Computed values

When interfacial diffusion of Ru along the Ti-terminated Cu(111)–TiN(111) coincidence boundary (matched at 4:3 surface cells, rotated by 30°, TiN strained by -2.4% and -2.4%) is calculated with RPBE (remark: the same calculation in r2SCAN missed its lab check; an idealized interface; may depend on the cell's width), the interstitial or interstitialcy Ru defect energy, with the most stable Ru state there as zero is 2.55 eV.